Simulation summary

I-42d CdSnAs2(100) on Fd-3m ZnGa2O4(100)
functional: r²SCAN+rVV10
smallest cross-interface atomic separation: 2.15 Å
interface dipole: -0.960 eV